{"formula": "ordered Cd0.5Zn0.5", "sg": "Pm-3m", "xc": "vdW-DF-cx", "computed energy gap [eV]": 0.00}
{"formula": "In4Ga2P5As", "sg": "P3m1", "case": "+1.5% uniaxial strain along [1-100]", "xc": "GW (G0W0@HSE06)", "computed energy gap [eV]": 1.04}
{"formula": "NbHfB2", "sg": "Amm2", "case": "on the lattice of NbMoB2", "xc": "GGA-PBEsol", "computed energy gap [eV]": 0.00}
{"formula": "ordered Hf0.5Ti0.5CrN", "sg": "Pm", "xc": "SCAN", "remark": "doubtful", "computed energy gap [eV]": 0.00}
{"formula": "WMo2Se6", "sg": "P-6m2", "case": "-1.5% biaxial strain in the (0001) plane", "xc": "DD-r²SCANH", "computed energy gap [eV]": 1.59}
{"formula": "Ba3Sc4O9", "sg": "R-3", "case": "-3% biaxial strain in the (0001) plane", "xc": "GGA-PBEsol", "computed energy gap [eV]": 3.44}
{"formula": "LaIn2BiSe4", "sg": "P2/m", "case": "+2.4% biaxial strain in the (010) plane", "xc": "AM05", "computed energy gap [eV]": 0.18}
{"formula": "chalcopyrite ZnSnP2", "sg": "I-42d", "case": "+1% biaxial strain in the (110) plane", "xc": "PBE0", "computed energy gap [eV]": 2.16, "experimental value": "unstrained ZnSnP2 (I-42d): band gap = 1.66 eV (298 K, direct)"}